{"formula": "In2O3:Bi (Ia-3, [Bi] = 9.5×10²⁰ cm⁻³, 3.12% of In sites)", "case": "periodic supercell, dopant charge state q = 0, site next to 6 O, undoped r2SCAN cell parameters, site point group -3, SOC not included", "xc": "TASK on r2SCAN geometries", "remark": "not checked against measurements; another form is close in energy, and other methods may prefer it; one dopant per cell can't show mixed charge states", "number of free charge carriers in the host bands per impurity atom": 0.00}
{"formula": "tellurium-doped diamond (Fd-3m, 1.56% of C sites substituted, 2.8×10²¹ cm⁻³)", "case": "periodically repeated neutral impurity with 3m point symmetry, at the pure host's r2SCAN lattice constants, SOC not included", "xc": "LAK on r2SCAN geometries", "remark": "not checked against measurements; another form is close in energy, and other methods may prefer it; one dopant per cell can't show mixed charge states", "number of free charge carriers in the host bands per impurity atom": 0.00}
{"formula": "boron-doped GaSb (F-43m) with a dopant concentration of 5.5×10²⁰ atoms/cm³ (3.12% of the gallium replaced)", "case": "without spin-orbit coupling, r2SCAN+rVV10 cell size and shape kept as before doping, periodically spaced neutral dopants", "xc": "TASK on r2SCAN geometries", "remark": "not checked against measurements", "number of free charge carriers in the host bands per impurity atom": 0.00}
{"formula": "MgZnO2 (Pmc2₁) with 6.25% Sn substitution for Zn (1.3×10²¹ cm⁻³)", "case": "chemically ordered alloy, periodic neutral impurities, r2SCAN lattice of the undoped host, spin-orbit coupling neglected", "xc": "LAK on r2SCAN geometries", "remark": "not checked against measurements; one dopant per cell can't show mixed charge states", "number of free charge carriers in the host bands per impurity atom": 0.00}